First-principles data

* Ruddlesden-Popper Ca$_{3}$Ti$_{2}$O$_{7}$(100) covered by hexagonal GaN(11$\bar{2}$0): r²SCAN+rVV10 with HSE06 band edges E$_{v}$(film) - E$_{v}$(substrate) 2.20 eV, E$_{c}$(film) - E$_{c}$(substrate) 1.37 eV
* cubic FeSi(100) covered by defect chalcopyrite ZnAl$_{2}$Te$_{4}$(001): r²SCAN+rVV10 with HSE06 band edges E$_{v}$(film) - E$_{v}$(substrate) -0.40 eV, E$_{c}$(film) - E$_{c}$(substrate) 0.34 eV
* tetragonal WO$_{3}$(001) covered by orthorhombic PdS$_{2}$(001): r²SCAN+rVV10 with HSE06 band edges E$_{v}$(film) - E$_{v}$(substrate) 2.02 eV, E$_{c}$(film) - E$_{c}$(substrate) 1.27 eV
* tetragonal ZnSnAs$_{2}$(110) covered by zinc-blende BeTe(110): HSE (remark: not checked against measurements) E$_{v}$(film) - E$_{v}$(substrate) -0.38 eV, E$_{c}$(film) - E$_{c}$(substrate) 1.34 eV
* I-42d AgInS2(110) on I-42d AgGaSe2(110), fit 2: HSE (remark: not checked against measurements) E$_{v}$(film) - E$_{v}$(substrate) -0.32 eV, E$_{c}$(film) - E$_{c}$(substrate) -0.27 eV
* zinc-blende AlSb(110) covered by tetragonal ZnGeP$_{2}$(110): r²SCAN+rVV10 with HSE06 band edges E$_{v}$(film) - E$_{v}$(substrate) -0.15 eV, E$_{c}$(film) - E$_{c}$(substrate) 0.16 eV
* rhombohedral NaHF$_{2}$(11$\bar{2}$0) covered by half-Heusler ZrCoBi(110): r²SCAN+rVV10 with HSE06 band edges E$_{v}$(film) - E$_{v}$(substrate) 6.60 eV, E$_{c}$(film) - E$_{c}$(substrate) -1.51 eV
* tetragonal CuInS$_{2}$(101) covered by hexagonal BN(0001): r²SCAN+rVV10 with HSE06 band edges E$_{v}$(film) - E$_{v}$(substrate) -1.26 eV, E$_{c}$(film) - E$_{c}$(substrate) 3.07 eV
* zinc-blende AlSb(111)B covered by cubic InAs(111)A, lattice match 3: r²SCAN+rVV10 (remark: not checked against measurements) E$_{v}$(film) - E$_{v}$(substrate) -0.21 eV, E$_{c}$(film) - E$_{c}$(substrate) -1.43 eV [lab value: the interface of AlSb with InAs: valence band offset 0.13 eV (in size), conduction band offset 1.35 eV (AlSb's edge is the higher, InAs Gamma minimum to AlSb X minima)]
* cubic ZnS(100) covered by orthorhombic Sr$_{2}$Sn(001): r²SCAN+rVV10 with HSE06 band edges E$_{v}$(film) - E$_{v}$(substrate) 1.93 eV, E$_{c}$(film) - E$_{c}$(substrate) -0.95 eV
* rock-salt CdO(100) covered by hexagonal GaN(10$\bar{1}$0): r²SCAN+rVV10 with HSE06 band edges E$_{v}$(film) - E$_{v}$(substrate) 1.14 eV, E$_{c}$(film) - E$_{c}$(substrate) 3.46 eV
* cubic Si(110) covered by monoclinic MgV$_{2}$O$_{6}$(001): r²SCAN+rVV10 with HSE06 band edges E$_{v}$(film) - E$_{v}$(substrate) -2.86 eV, E$_{c}$(film) - E$_{c}$(substrate) 0.01 eV
* TiO$_{2}$(100) [P4$_{2}$/mnm] covered by orthorhombic BeSiN$_{2}$(100): r²SCAN+rVV10 with HSE06 band edges E$_{v}$(film) - E$_{v}$(substrate) 0.36 eV, E$_{c}$(film) - E$_{c}$(substrate) 3.49 eV
* hexagonal BeO(11$\bar{2}$0) covered by half-Heusler YNiSb(100): r²SCAN+rVV10 with HSE06 band edges E$_{v}$(film) - E$_{v}$(substrate) 5.26 eV, E$_{c}$(film) - E$_{c}$(substrate) -3.94 eV
* I-42d AgInS2(110) on I-42d CdSnP2(110): HSE (remark: not checked against measurements) E$_{v}$(film) - E$_{v}$(substrate) -0.48 eV, E$_{c}$(film) - E$_{c}$(substrate) -0.23 eV
* F-43m ZnSe(110) on P-4m2 InGaAs2(112) [zincblende (110)]: r²SCAN+rVV10 with HSE06 band edges (remark: not checked against measurements) E$_{v}$(film) - E$_{v}$(substrate) -0.96 eV, E$_{c}$(film) - E$_{c}$(substrate) 0.82 eV
* cubic ZnS(100) covered by cubic AlP(100), lattice match 2: HSE E$_{v}$(film) - E$_{v}$(substrate) 0.32 eV
* orthorhombic YBO$_{3}$(100) covered by TiO$_{2}$(110) [P4$_{2}$/mnm]: r²SCAN+rVV10 with HSE06 band edges E$_{v}$(film) - E$_{v}$(substrate) 0.25 eV, E$_{c}$(film) - E$_{c}$(substrate) -3.49 eV
* cubic GaP(110) covered by α-CdP$_{2}$(100): r²SCAN+rVV10 with HSE06 band edges E$_{v}$(film) - E$_{v}$(substrate) -0.13 eV, E$_{c}$(film) - E$_{c}$(substrate) -0.23 eV
* cubic CuI(110) covered by cubic InP(110): r²SCAN+rVV10 with HSE06 band edges (remark: not checked against measurements) E$_{v}$(film) - E$_{v}$(substrate) -0.17 eV, E$_{c}$(film) - E$_{c}$(substrate) -1.35 eV
* R-3c Al2O3(0001) on F-43m CdS(111)A: r²SCAN+rVV10 with HSE06 band edges E$_{v}$(film) - E$_{v}$(substrate) -1.37 eV, E$_{c}$(film) - E$_{c}$(substrate) 4.71 eV
* monoclinic Zn$_{3}$Mo$_{2}$O$_{9}$(10$\bar{2}$) covered by orthorhombic Ag$_{2}$GeO$_{3}$(001): r²SCAN+rVV10 with HSE06 band edges E$_{v}$(film) - E$_{v}$(substrate) 1.33 eV, E$_{c}$(film) - E$_{c}$(substrate) -1.83 eV
* InSe(0001) [P6$_{3}$/mmc] covered by orthorhombic BaBr$_{2}$(100): r²SCAN+rVV10 with HSE06 band edges E$_{v}$(film) - E$_{v}$(substrate) -2.00 eV, E$_{c}$(film) - E$_{c}$(substrate) 2.07 eV
* I-42d CuInSe2(110) on P-4m2 InGaAs2(112) [zincblende (110)], fit 2: r²SCAN+rVV10 (remark: not checked against measurements) E$_{v}$(film) - E$_{v}$(substrate) 0.08 eV, E$_{c}$(film) - E$_{c}$(substrate) -0.14 eV